Calculated properties

With PET-OMAD-S (machine-learned potential), we obtain for Cd4MgS4Se (space group R3m) ((11-20)-plane biaxial strain: +2.4%) a mean atomic volume of 26 A^3/atom.
Calculations on Li3SiF7 (space group Cm) with DFT (PBEsol) yield an E_f of -3.1 eV atom⁻¹.
With HSE06 hybrid DFT, we obtain for gold indium aluminum telluride (Au2InAlTe4) (space group I-4) (remark: doubtful: it includes the strain energy of another functional's geometry) an E_f of -0.4 eV atom⁻¹.
With r2SCAN meta-GGA, we obtain for Ta2W2Ru intermetallic (space group I4/mmm) an electron-phonon resistivity at 300 K of 31 uOhm cm.
With DFT (PBEsol), we obtain for magnesium mercury telluride (MgHg3Te4) (space group P-43m) an E_f of -0.3 eV atom⁻¹.
With r2SCAN+SOC, we obtain for Y3CuZn2 intermetallic (space group P4/mmm) an E_f of -0.3 eV atom⁻¹.
With GW (G0W0@PBEsol), we obtain for Rh4Bi4Se3S (space group R3) a theoretical energy band gap of 0.7 eV.
With r2SCAN meta-GGA, we obtain for lanthanum silver telluride (LaAgTe2) (space group P-42_1m) (remark: doubtful: it includes the strain energy of another functional's geometry) an E_f of -1.2 eV atom⁻¹.
Calculations on titanium silicide (Ti2Si) (space group P6_3/mmc) with PET-OMat-S (machine-learned potential) yield an energy relative to the P-62m phase of 36.79 meV atom⁻¹.
Calculations on Cs2NaRhCl6 (space group Fm-3m) with DFT (PBEsol) yield a theoretical lowest direct bandgap of 1.273 eV.
Calculations on ZrNiSi4 (space group R-3m) with DFT-LDA yield a N(E) within ~0.2 eV of EF of 0.275 states/eV per atom.
Calculations on Sc3Ir2Ag (space group Cmmm) with DFT (PBEsol) yield a bulk modulus B of 146 GPa.